Simulation summary

r²SCAN predicts that Ru7Co (Fm-3m) has a mass per unit volume of 12.08 g cm⁻³, a mean nearest-neighbor separation of 2.651 Å, a length of lattice vector a of 7.497 Å and an average nearest-neighbor distance at the 12-coordinate Ru site of 2.651 Å.